{"compound": "Cs₂BaSnF₆", "space_group": "#146", "method": "HSE06 hybrid DFT", "computed electronic band gap [eV]": 5.40}
{"compound": "CsOH·4H₂O", "space_group": "#1", "method": "r2SCAN+rVV10", "computed electronic band gap [eV]": 5.31}
{"compound": "CaGeN₂", "space_group": "#33", "method": "r2SCAN meta-GGA", "computed electronic band gap [eV]": 3.51}
{"compound": "AcCuNb2O7", "space_group": "I-4m2", "method": "HSE06 hybrid DFT", "computed electronic band gap [eV]": 0.95}
{"compound": "Cs₂FeVBr₆", "space_group": "#225", "method": "r2SCAN+U", "computed electronic band gap [eV]": 1.87}
{"compound": "B8 MgTe", "observed": "MgTe (phase not stated): band gap 3.5 eV (approximate)", "method": "HSE06 hybrid DFT", "computed electronic band gap [eV]": 0.00}
{"compound": "K2NaAlP2", "space_group": "Ibam", "method": "HSE06 hybrid DFT", "computed electronic band gap [eV]": 2.35}
{"compound": "NiSe₆I₂", "space_group": "#2", "method": "HSE06 hybrid DFT", "computed electronic band gap [eV]": 1.41}
{"compound": "Tl2Te", "space_group": "Fm-3m", "method": "HSE06 hybrid DFT", "computed electronic band gap [eV]": 0.00}
{"compound": "KYZnO₃", "space_group": "#186", "method": "HSE06 hybrid DFT", "computed electronic band gap [eV]": 4.00}
{"compound": "Cu₂AlBS₄", "space_group": "#82", "method": "HSE06 hybrid DFT", "computed electronic band gap [eV]": 2.98}
{"compound": "KIrO3", "space_group": "Cmcm", "method": "DFT (PBE)", "computed electronic band gap [eV]": 0.00}
{"compound": "Cu₂(CO₃)Br₂", "space_group": "#13", "method": "r2SCAN+rVV10", "computed electronic band gap [eV]": 0.72}
{"compound": "BaCaTiO4", "space_group": "I-4", "method": "HSE06 hybrid DFT", "computed electronic band gap [eV]": 5.90}
{"compound": "Mn₂RuPt₃Zn₂", "space_group": "#123", "method": "r2SCAN meta-GGA", "computed electronic band gap [eV]": 0.00}
{"compound": "Ta3WTe2", "space_group": "P4mm", "method": "r2SCAN+rVV10", "computed electronic band gap [eV]": 0.00}